First-principles data

crystal, symmetry, case, functional, remark, result
AlGaIn2O6, R3, "ε_biax = -4.5% in the (0001) plane, all other strains zero", SevenNet-0 (machine-learned potential), -, "energy relative to the unstrained cell 69.13 meV/atom; mean in-plane stress, positive in tension -24.64 GPa"
moschelite (HgI), I4/mmm, -0.75% uniaxial strain along [100], LDA, -, "energy relative to the unstrained cell 0.024 meV/atom; uniaxial stress, positive in tension -0.046 GPa"
NaInO, P4/mmm, under biaxial strain of +2.25% in the (110) plane, PET-MAD-S 1.6 (machine-learned potential), -, "energy relative to the unstrained cell 8.513 meV/atom; mean in-plane stress, positive in tension 3.507 GPa"
Hf6NiSb2, P-62m, -1% biaxial strain in the (0001) plane, PBEsol, doubtful, energy relative to the unstrained cell 2.961 meV/atom
HfN, P63/mmc, +3.6% uniaxial strain along [0001], MACE-MPA-0 (machine-learned potential), -, "energy relative to the unstrained cell 20.00 meV/atom; uniaxial stress, positive in tension 14.94 GPa"
PtNi3GeSi3, Pm, "+3% uniaxial strain along [100], other dimensions held", LDA, doubtful, energy relative to the unstrained cell 10.38 meV/atom
SnCa2O4, Pbam, "ε_[001] = -1.5%, uniaxial", rigid-ion Morse (force field), -, "energy relative to the unstrained cell 1.893 meV/atom; uniaxial stress, positive in tension -3.094 GPa"
Al8AsPSb6, Amm2, shear strain of +1.8% between the [001] and [100] directions, PET-OMat-S (machine-learned potential), -, energy relative to the unstrained cell 1.069 meV/atom; shear stress 0.702 GPa
Zr2SrBaO6, Amm2, under biaxial strain of -3% in the (010) plane, rigid-ion Morse (force field), doubtful, "energy relative to the unstrained cell 30.48 meV/atom; mean in-plane stress, positive in tension -11.80 GPa"
AlGaInAs3, P3m1, "ε_[11-20] = +0.75%, uniaxial", PBE, -, "energy relative to the unstrained cell 0.330 meV/atom; uniaxial stress, positive in tension 0.585 GPa"
WC-type NbN, P-6m2, +2.4% biaxial strain in the (10-10) plane, PBEsol, doubtful, energy relative to the unstrained cell 26.36 meV/atom
monoclinic GaInO3, -, under biaxial strain of +1.5% in the (001) plane, PBEsol, -, "energy relative to the unstrained cell 4.395 meV/atom; mean in-plane stress, positive in tension 4.016 GPa"
YKS2, R-3m, "ε_[1-100] = -1.5%, uniaxial", PBE, -, "energy relative to the unstrained cell 1.473 meV/atom; uniaxial stress, positive in tension -1.154 GPa"
Hf3SSe5, R3, under biaxial strain of +0.5% in the (0001) plane, r²SCAN+D3(BJ), -, "energy relative to the unstrained cell 0.523 meV/atom; mean in-plane stress, positive in tension 0.752 GPa"
ZrSiO4, I41/amd, -1.5% uniaxial strain along [110], r2SCAN, -, "energy relative to the unstrained cell 1.206 meV/atom; uniaxial stress, positive in tension -2.345 GPa"
4H-SiC, -, "ε_[11-20] = +1%, uniaxial", Tersoff (force field), -, "energy relative to the unstrained cell 1.446 meV/atom; uniaxial stress, positive in tension 4.472 GPa"
Ga3P2As, P3m1, "ε = +2.25% along [0001], all other strain components zero", GFN1-xTB (tight binding), -, "energy relative to the unstrained cell 4.382 meV/atom; uniaxial stress, positive in tension 2.670 GPa"
ScMn5Sn2C2, I4/mmm, "+1.5% biaxial strain in the (110) plane, other dimensions held", MACE-MPA-0 (machine-learned potential), -, "energy relative to the unstrained cell 4.184 meV/atom; mean in-plane stress, positive in tension 3.251 GPa"
Al3AgLi2O6, C2/m, under biaxial strain of -1.6% in the (001) plane, MACE-MPA-0 (machine-learned potential), -, "energy relative to the unstrained cell 3.939 meV/atom; mean in-plane stress, positive in tension -4.292 GPa"
SnMgGe2Sb4, Cm, "ε_[010] = +1.5%, uniaxial", PBE, doubtful, energy relative to the unstrained cell 1.765 meV/atom
MgHf2O5, Cmcm, +1.5% uniaxial strain along [001], PBEsol, -, "energy relative to the unstrained cell 1.830 meV/atom; uniaxial stress, positive in tension 3.193 GPa"
Bi4Sb2Te9, C2/m, "ε_biax = +4.5% in the (001) plane, all other strains zero", PET-OMat-S+D3(BJ) (machine-learned potential), -, "energy relative to the unstrained cell 33.10 meV/atom; mean in-plane stress, positive in tension 3.141 GPa"
Se, P3121, under biaxial strain of -2.25% in the (0001) plane, r²SCAN+D3(BJ), doubtful: it relaxed to a cell whose proportions differ from the given one's by over 8%, "energy relative to the unstrained cell 2.238 meV/atom; mean in-plane stress, positive in tension -0.510 GPa"
LiAgCl2, R-3m, "ε_[0001] = -0.5%, uniaxial", PBE+D3, -, "energy relative to the unstrained cell 0.054 meV/atom; uniaxial stress, positive in tension -0.185 GPa"
BaS, P63/mmc, "ε = +2.4% along [1-100], all other strain components zero", PBEsol, -, "energy relative to the unstrained cell 3.757 meV/atom; uniaxial stress, positive in tension 1.660 GPa"
InAl3As4, P-43m, "ε_[110] = +0.5%, uniaxial", PBE, -, "energy relative to the unstrained cell 0.171 meV/atom; uniaxial stress, positive in tension 0.458 GPa"
AlCo2Ti, P4/mmm, "ε = -4.5% along [001], all other strain components zero", EAM (force field), doubtful: it relaxed to a cell whose proportions differ from the given one's by over 8%, "energy relative to the unstrained cell 17.77 meV/atom; uniaxial stress, positive in tension -9.676 GPa"
B1 InN, -, under biaxial strain of +1.5% in the (001) plane, SCAN, -, "energy relative to the unstrained cell 4.678 meV/atom; mean in-plane stress, positive in tension 4.057 GPa"
SiGe5N8, Cc, under biaxial strain of -1.6% in the (001) plane, PET-OMat-S (machine-learned potential), -, "energy relative to the unstrained cell 7.164 meV/atom; mean in-plane stress, positive in tension -5.829 GPa"
AlSc3YN5, Cm, under biaxial strain of +0.5% in the (010) plane, SCAN, -, "energy relative to the unstrained cell 0.622 meV/atom; mean in-plane stress, positive in tension 1.750 GPa"
Al4As3Sb, Cm, under biaxial strain of +4.5% in the (010) plane, PBEsol, -, "energy relative to the unstrained cell 39.88 meV/atom; mean in-plane stress, positive in tension 5.572 GPa"
Zn3MgO4, P3m1, "ε_biax = +2% in the (0001) plane, all other strains zero", rigid-ion Morse (force field), -, "energy relative to the unstrained cell 9.192 meV/atom; mean in-plane stress, positive in tension 5.990 GPa"